rearranged form of amorphous Si3N4 with NH2 and NH, one impact of a neutral 5 eV Cl atom, incident along the normal, aimed at a point 0.1 Å from the highest Si atom, on a line that passes 0.60 Å from H 0.7 Å above the top and 0.66 Å from N at the top, slab at 0 K, depths below the host's highest atom, negative above it
functional: r2SCAN molecular dynamics
remark: the total energy wasn't well conserved; one trajectory, not a mean; a learned potential made the glass
instantaneous projectile kinetic energy (t = 99.2 fs): 0.35 eV
instantaneous projectile kinetic energy (t = 115.4 fs): 0.27 eV
instantaneous projectile kinetic energy (t = 156.1 fs): 0.24 eV
instantaneous projectile kinetic energy (t = 196.1 fs): 0.32 eV
instantaneous projectile kinetic energy (t = 236.7 fs): 0.20 eV
instantaneous projectile kinetic energy (t = 277.3 fs): 0.17 eV

m-HfO2(010) with TiN(001) top and bottom electrodes, Hf atom (bonded to 6 O at 2.14 to 2.48 Å and 1 Hf at 3.08 Å; 2.1 Å from the defect's centre; 3.1 Å into the monoclinic HfO2(010) from the electrode's outer plane) at an O vacancy (4.4 Å into the monoclinic HfO2(010) from the electrode's outer plane) in a stack
functional: LAK ΔSCF on r2SCAN geometries
remark: atoms' shifts narrowly missed their lab check; one small model of the interface; the stack has a lower, rebuilt form; without the defect, a final state screened by an electron from the metal, up to 1 eV under the poorly screened one; a final state screened by an electron from the metal, up to 1 eV under the poorly screened one; the frozen core made Hf's shifts 21% too large in test molecules
defect-induced shift in the Hf 4f binding energy of the same atom: -0.56 eV

low-cristobalite SiO2(101) (single-silanol coverage: 4.9 nm⁻²), band of the torsion of OH bonded to Hf (the higher in wavenumber of 2 such; one mode per cell) at the reacting site before the step O-HfCl(OH)2* + H2O → O-Hf(OH)3* + HCl (earlier: HfCl4 binds at O-H and loses Cl as HCl, then H2O replaces the grafted group's Cl with OH, releasing HCl (twice)), in-plane cell area of 1.6 nm²
functional: r2SCAN+rVV10
remark: not checked against measurements; less sure, as it couples to atoms that were held
IR intensity per cell with the field normal to the surface: 13 km/mol

monoclinic zirconium dioxide, hafnium substituting for zirconium complexed with hafnium substituting for zirconium, charge 0, atom: O with 2 Hf at 2.14 to 2.25 Å and 2 Zr at 2.17 to 2.28 Å, 2.1 Å from the defect
functional: PBEsol ΔSCF on r2SCAN geometries
remark: such values missed their lab check
ΔEB(O 1s) relative to the same site in the perfect lattice: 0.03 eV
O 1s core-level binding energy shift relative to the average over O sites in the perfect crystal: 0.25 eV

clean Pt(111), ordered monolayer of the alkyne C12H5F17 (R-C≡CH → RCC* + ½ H2, R = 1H,1H,2H,2H-perfluorodecyl), areal density 3 nm⁻², 1-molecule supercell
functional: rev-vdW-DF2
remark: this kind of calculation missed its lab check; such changes were mostly too negative
work function change upon coating: -0.50 eV

Ti-site Sb in amorphous Ru50Ti50, avg. over sites
functional: r2SCAN
remark: this method missed its lab check; a learned potential made the glass; only 1 site gave a value; sites were chosen for an easy hop of the host's atom
Q − Q_self for the vacancy hop, with Ti as the self-diffusing atom (barrier difference less binding): -0.61 eV

hydroxylated (0001) surface of α-Al2O3 at a bridging OH coverage of 15.3 nm⁻², band of the bend of OH bonded to two Al and Hf (mixed with the bend of OH bonded to two Al; the higher in wavenumber of 2 such; one mode per cell) at the reacting site before the step O-H* + (O)2HfCl2* → (O)3HfCl* + HCl (earlier: HfCl4 binds at O-H and loses Cl as HCl, then the grafted group loses Cl as HCl to another O-H), in-plane cell area of 1.4 nm²
functional: PBEsol
remark: not checked against measurements
IR intensity per cell with the field normal to the surface: 1.1 km/mol

HfSiO4 in the amorphous state, reaction Si-O + HBr → Si-Br + H-O of one molecule with one Si-O bond, for one 1.61 Å Si–O bond chosen for a low-energy transition state, attacked Si bonded to 4 O, leaving O bonded to 1 Si and 1 Hf with a bond angle of 109°
functional: rev-vdW-DF2 on r2SCAN+rVV10 geometries
remark: not checked against measurements; a learned potential made the glass; other bonds change too; the search is unsure in glasses with a metal; the molecule is no longer intact at the start
energy of the unreacted molecule adjacent to the bond vs. the isolated molecule and guest-free glass: -0.01 eV

bare Ru(0001), reaction Ru(EtCp)2 → Ru(EtCp)* + EtCp* (dissociative adsorption), 1.01 nm² cell
functional: transition-state theory on r2SCAN+rVV10
remark: this method missed its lab check on barriers; a higher saddle may lie on the way; crowded by its periodic images; the saddle covers only a later part of the step
log10 of the rate constant in s⁻¹ from an intermediate at 100 °C: 7.3
log10 of the rate constant in s⁻¹ from an intermediate at 200 °C: 8.6
log10 of the rate constant in s⁻¹ from an intermediate at 300 °C: 9.4
log10 of the rate constant in s⁻¹ from an intermediate at 400 °C: 10.0

amorphous oxide with a metal composition of In:Ga:Zn = 3:1:1, O atom (neighbours Zn at 1.89 Å (which has 4 O), Zn at 1.94 Å (3 O), In at 2.05 Å (4 O); 2.42 Å from the defect) at an O vacancy holding one H (charge +1; as H on metal; the missing O was bonded to 2 In and 2 Zn; nearest metals Zn at 1.9 Å, Zn at 1.9 Å, In at 2.1 Å, In at 2.5 Å and Zn at 3.7 Å)
functional: LAK ΔSCF on r2SCAN geometries
remark: not checked against measurements; a learned potential made the glass; without the cell's charged background, about 0.2 eV higher per unit of positive charge
O 1s chemical shift in binding energy, referenced to the average of all O sites in the defect-free film: -0.29 eV

zinc-blende ZnTe, vacancy on the tellurium sublattice complexed with nitrogen substituting for tellurium, lowest-energy structure taken separately for each charge
functional: HSE06
remark: not checked against measurements
relaxation volume ΔV_rel of the +1 charge state, Fermi energy at the valence band edge: -22.7 Å^3
relaxation volume in charge state +1 with the Fermi level at the conduction band minimum: -5.1 Å^3
minimum dE_f/dε over defect orientations for biaxial tensile strain in the (001) plane, q = +1, EF at the VBM: 30 meV/%
largest (most positive) strain derivative of the formation energy among defect orientations, (001) biaxial tension, charge state +1, Fermi level at the valence band maximum: 79 meV/%
dE_f/dε for uniaxial stress ∥ [110] (ε > 0 in tension, q = +1, EF = E_VBM, min. over orientations): -6 meV/%
max. dE_f/dε over orientations (uniaxial stress ∥ [110], tensile ε > 0, q = +1, EF = E_VBM): 43 meV/%

polar orthorhombic Hf0.5Zr0.5O2 (space group Pca2₁), epitaxial constraint: polar phase (101), biaxial strain -2%, orientation of lowest energy for this phase, 1 SQS, Hf16Zr16O64
functional: HSE06 on r2SCAN+rVV10 geometries
remark: not checked against measurements
ΔE relative to the polar Pca2_1 film: 0.0 meV per formula unit

reaction Al(C2H5)3* → Al(C2H5)2* + C2H5* on Al-terminated γ-TiAl(110) precovered with 8.8 Cl per nm², in-plane cell area 1.37 nm²
functional: optB88-vdW//rev-vdW-DF2
remark: the same calculation in rev-vdW-DF2 missed its lab check on clean surfaces' barriers; the surface itself rearranges; the layer rearranges into a lower form than its reference; an adsorbed state may be short-lived; counts from the reactant's rearranged layer; the top may be too high, as its layer is in a higher form than the reactant's; the search may have missed a lower arrangement of the layer; may include a further rebuilding of the surface; the layer is metastable
transition-state energy relative to the adsorbed reactant: 0.41 eV

lone Co ad-atom on Al(111)
functional: transition-state theory on RPBE with r2SCAN+rVV10's prefactor
remark: the same calculation in r2SCAN+rVV10 missed its lab check on barriers; the adatom is metastable, as it's lower once it enters or rearranges the surface; functionals disagree on its spin; the prefactor is assumed, and may be tenfold off; only a scale, as the barrier is under 3 kT
exchange rate per path with a surface atom at 250 °C: 2.1e+11 s⁻¹
exchange rate per path with a surface atom at 400 °C: 3.9e+11 s⁻¹

h-boron nitride, vacancy on the nitrogen sublattice complexed with carbon substituting for boron, experimental lattice parameters, charge state 0, Cs symmetry
functional: HSE06
interatomic distance d_C–N from the defect C, averaged over 2 adjacent N atoms: 1.380 Å

the reaction CO* → C* + O* on Mo(110) precovered with 6.2 I per nm², 1.12 nm² cell
functional: harmonic transition-state theory on r2SCAN+rVV10//rev-vdW-DF2
remark: the same calculation in rev-vdW-DF2 missed its lab check on clean surfaces' barriers; the barrier may be too high, as the path starts above the reactants' lowest state; any barrier to entering the layer is left out
log10(reaction probability per collision from the gas) at 300 °C, site blocking by the layer ignored: 0.0

amorphous Ga-Zn oxide (Ga:Zn = 5:1), Zn atom (bonded to 4 O; 3.07 Å from the defect) at interstitial H (charge +1; as a hydroxyl; nearest metals Ga at 2.4 Å, Ga at 2.4 Å, Ga at 2.5 Å, Ga at 2.9 Å and Zn at 3.1 Å)
functional: HSE06 on r2SCAN geometries
remark: such values missed their lab check; a learned potential made the glass
C_Q (e²qQ/h) of ⁶⁷Zn: -16.9 MHz

porous carbon-doped oxide (SiCOH) with a methyl-to-silicon ratio of 2:3 (Si27C18O45H54 supercell), reaction Si-CH3 + CH3OH → Si-OCH3 + CH4 of one molecule with one Si-CH3 bond, molecule alongside but not yet reacted, at one 1.84 Å bond between the attacked Si (bonded to 3 O, 1 C) and the leaving C (bonded to 3 H, 1 Si, at 111°, 111° and 112° to the bond), selected for its low transition state
functional: r2SCAN+rVV10
remark: the glass is a bond-switching model
interatomic distance from the attacked Si center to the leaving-group C: 1.84 Å
distance of the molecule's oxygen atom from the attacked silicon atom: 3.91 Å
distance d(O–H) between the molecule's O and the H being transferred: 0.97 Å
leaving C–transferred H separation: 3.57 Å

amorphous In-Zn oxide (In:Zn = 1:5), O atom (bonded to 2 In and 2 Zn; 3.66 Å from the defect) at interstitial H (charge -1; as a hydroxyl; nearest metals Zn at 2.3 Å, Zn at 2.3 Å, Zn at 2.6 Å, In at 2.6 Å and In at 2.6 Å)
functional: LAK on r2SCAN geometries
remark: such values missed their lab check; a learned potential made the glass; metals trap two of the electrons, and in HSE06 such forms are almost never as stable as charge +1; the sign means little, as η is near 1
NQCC C_Q for ¹⁷O: -3.23 MHz

Cl/Au(111) with 6.9 Cl atoms nm⁻² adsorbed on the originally clean surface, surface area of 0.87 nm² per cell
functional: r2SCAN+rVV10
remark: a rebuilt layer, which a real surface needn't reach; from a provisional projection
initial mean ICOHP of intact Au–Au backbonds, surface Au later bonded to 1 added Cl: -0.67 eV
post-modification mean ICOHP of surviving Au-Au back bonds at surface Au bonded to 1 added Cl: -0.67 eV

H at an interstitial site near the interface between (001)-oriented silicon and its SiO2 overlayer in model 2, 1.2 Å into the Si from interface 1, bonded to 2 Si at charge +1, bonded to 1 O at charge -1, Fermi level at the VBM of Si, against H2 molecules
functional: HSE06
remark: one site in one model; the H stays a proton, with its electrons on the stack's own atoms; not checked against measurements
formation energy (q = -1): 1.65 eV

gaseous SbH3, name: antimony trihydride
functional: binary-encounter-Bethe (BEB) theory on G0W0 levels//ωB97X-D3(BJ)
remark: not checked against measurements
total ionization cross section at an incident electron energy of 70 eV: 6.17 Å²
total ionization cross section at an incident electron energy of 100 eV: 5.58 Å²
total ionization cross section at an incident electron energy of 200 eV: 3.98 Å²
total ionization cross section at an incident electron energy of 500 eV: 2.15 Å²
total ionization cross section at an incident electron energy of 1000 eV: 1.26 Å²

anatase titania [I4_1/amd, tetragonal], bismuth substituting for titanium, charge 0, spin 1/2, about D2d symmetry, nucleus: O with 3 Ti at 1.93 to 1.95 Å, 4.83 Å from the atom with the most spin, mean of 4 alike
functional: r2SCAN on HSE06 geometries
remark: this charge is never the stable one; in a test radical the isotropic part was over 25% off the all-electron value
isotropic hyperfine interaction with the oxygen-17 nucleus: -1.55 MHz
anisotropic ¹⁷O hyperfine coupling constant b (A∥ = a + 2b): -1.30 MHz

freestanding polar orthorhombic (Pmn2_1) HfO2 (101) slab with 6 cation layers, Miller indices on a 3.4 × 5.1 × 3.8 Å lattice, 2 H2O per 26 Å² cell on each face, face names set by the polarization of the unrelaxed cut
functional: r2SCAN+rVV10
remark: not checked against measurements; the film left that phase as it relaxed, and what it became depends on the search
effective co-ordination number of cation layer 1, counting inwards from the face with positive bound polarisation charge: 6.8
effective co-ordination number of cation layer 2, counting inwards from the face with positive bound polarisation charge: 6.8
effective co-ordination number of cation layer 3, counting inwards from the face with positive bound polarisation charge: 6.8
effective co-ordination number of cation layer 4, counting inwards from the face with positive bound polarisation charge: 6.8
effective co-ordination number of cation layer 5, counting inwards from the face with positive bound polarisation charge: 6.8
effective co-ordination number of cation layer 6, counting inwards from the face with positive bound polarisation charge: 6.8